Calculated properties

[DFT-LDA] C20H8F2Mn2O8S2 (space group P-1, #2) (remark: doubtful): me* = 5.51 m0
[HSE06 hybrid DFT] stannite CuMn2InSe4, [110] axis strained by +1%, remaining dimensions unchanged: me* = 0.20 m0
[r2SCAN+D3(BJ)] C6H13ClN2 (space group Cmc21), at 3 GPa (remark: doubtful: two programs disagree under rVV10): me* = 1.06 m0
[PBEsol+D3(BJ)] Mg2SbAs3 (space group Cmc21): me* = 0.37 m0